DFT results

crystal & symmetry & system & theory & remark & result \\
\hline
CdF6MgRb2 & Fm-3m, cubic & copper incorporated on the cadmium sublattice, substitution level 1/4 & HSE06 & - & computed largest E_g near the Fermi energy 4.569 eV; computed highest occupied to lowest unoccupied eigenvalue gap 4.569 eV; total spin moment per cell 1 μ_B; maximum site-projected spin moment 0.857 μ_B \\
Ag6Ba2In & P-3m1, trigonal & - & BLYP & doubtful: it includes the strain energy of another functional's geometry & heat of formation -0.3 eV per atom \\
Nb6WRh & I4/mmm & neutral Rh-on-Nb antisite (8-fold site), 32-atom cell & r2SCAN & - & electronic density of states near the Fermi level (within about 0.4 eV) 0.763 states/eV per atom \\
Sr3Al3Ge2NbO14 & P321 & - & HSE06 & - & computed energy band gap 5.6 eV \\
Sb2TiZr & P21, monoclinic & - & PBEsol & - & lowest zone-center optical phonon frequency (negative if imaginary) 98.29 cm-1 \\
K2PbMo2O8 & R-3m & - & PET-MAD-S 1.6 (machine-learned potential) & - & V/N 17 Å³/atom \\
F6FeY(001) surface & Fm-3m, cubic & 8.2-Å-thick slab & HSE06 & - & ionization energy 10.1 eV \\
In2N5Sc2Y & C2/m, monoclinic & - & PBEsol & - & heat of formation -1.1 eV per atom \\
Ba2Ga7Sn & P-4m2, tetragonal & neutral gallium interstitial, cell size N_atoms = 30 & r2SCAN & - & electronic density of states near the Fermi level (within about 0.4 eV) 0.268 states/eV per atom \\
WSTe & - & Nb substituting for W (6-fold site) in a sheet, 1 in 12 & r2SCAN+D3(BJ) & doubtful & WF 5.1 eV \\
Hf3CrAl3Ge2 & P31m & neutral Hf vacancy, 27-atom cell & PBEsol+DMFT & - & largest persistent d-electron local moment in the paramagnet 2.300 μ_B; largest instantaneous d-shell moment m_inst 2.839 μ_B \\
Mo2N3Ti2 & I4/mmm, tetragonal & neutral vacant nitrogen site (next to 2 Mo and 4 Ti), 35-atom cell, chemical potentials of the pure elements & HSE06 & doubtful: it includes the strain energy of another functional's geometry & formation energy 2.4 eV \\
C2PSbTi4 & P-6m2, hexagonal & - & PBEsol & without LO-TO splitting & highest phonon wavenumber at q = 0 (without LO–TO splitting) 593 cm-1 \\
As4FeMn8Ni3 & P-43m, cubic & - & PBEsol & - & electronic density of states near the Fermi level (within about 0.4 eV) 0.902 states/eV per atom; spin polarization ratio near the Fermi energy 20.65 %; maximum site-projected spin moment 2.816 μ_B; Mn2FeAs–Mn2NiAs mixing energy (F-43m endmembers as reference) 1.401 meV atom⁻¹ \\
Al8CoRh7 & I4/mmm, tetragonal & short dopant–dopant distance & MACE-MPA-0 (machine-learned potential) & - & E(pair) − E(isolated defects) -0.040 eV \\
Ag2GeS2Te(010) surface & Imm2, orthorhombic & 17.8-Å-thick slab & HISS & - & electron affinity 4.4 eV \\
Ba3Ca2Sr & P4/mmm, tetragonal & - & PBEsol & - & V/N 51 Å³/atom \\
CsAlCl4 (cesium aluminum chloride) & Pnma, orthorhombic & neutral vacant chlorine site (site 1 of 3), 24-atom cell, chemical potentials of the pure elements & LDA & doubtful: it includes the strain energy of another functional's geometry & formation energy 4.2 eV \\
Ba2MgO6Ru & Fm-3m, cubic & manganese incorporated on the ruthenium sublattice, substitution level 1/4 & PBEsol & not the ground state & substitutional energy -1.0 eV \\
As2BaNa4 & R-3m, rhombohedral & neutral vacant arsenic site, cell size N_atoms = 28 & DD-PBE0 & - & computed largest E_g near the Fermi energy 0.522 eV; computed highest occupied to lowest unoccupied eigenvalue gap 0.000 eV; total spin moment per cell 1 μ_B; maximum site-projected spin moment 0.033 μ_B \\
kotulskite (palladium monotelluride) & - & (10-10) slab, 14.4-Å-thick slab & HSE06 & - & WF 5.0 eV \\
Cu3MgS2Te2 & C2, monoclinic & - & PBEsol & doubtful: the cell and its end members may not have kept one structure & Cu2STe–Mg2STe mixing energy (I-42d endmembers as reference) 42.78 meV atom⁻¹ \\
L21 Cu2GaSc(110) surface & - & 6.5-Å-thick slab & r2SCAN & - & surface formation energy 1.5 J m-2 \\
InPd2Sr(11-20) surface & R-3m, rhombohedral & 11.5-Å-thick slab & HSE06 & - & computed energy band gap 0.0 eV \\
N2TeU2(101) surface & I4/mmm, tetragonal & 7.3-Å-thick slab & HSE06 & doubtful & computed energy band gap 1.3 eV \\
Cr4W(110) surface & I4/m, tetragonal & 4.6-Å-thick slab & r2SCAN & doubtful & mean nearest-neighbor separation 2.282 Å; shortest interatomic distance d_min 2.227 Å \\
B2HfNi2(100) surface & I4/mmm, tetragonal & 5.1-Å-thick slab & HSEsol & - & computed energy band gap 0.0 eV \\
Bi2In9Sn & P4/mmm, tetragonal & neutral indium antisite on the bismuth site, 24-atom cell, chemical potentials of the pure elements & PET-OMAD-S (machine-learned potential) & - & formation energy 0.1 eV \\
Ag2Cu5 & R-3m, rhombohedral & - & MACE-MPA-0 (machine-learned potential) & - & lowest zone-center optical phonon frequency (negative if imaginary) 36.61 cm-1 \\
Ni8Sb(001) surface & I4/mmm, tetragonal & 7.2-Å-thick slab & PBEsol & - & electronic density of states near the Fermi level (within about 0.2 eV) 1.516 states/eV per atom; spin polarization ratio near the Fermi energy -57.54 %; maximum site-projected spin moment 0.440 μ_B \\
Nb3V & Fm-3m, cubic & - & PET-MAD-S 1.6 (machine-learned potential) & - & V/N 17 Å³/atom \\
Al2CuTi3 & P2/m, monoclinic & neutral vacant aluminum site (site 1 of 3), 24-atom cell, chemical potentials of the pure elements & PET-MAD-S 1.6 (machine-learned potential) & - & formation energy 2.6 eV \\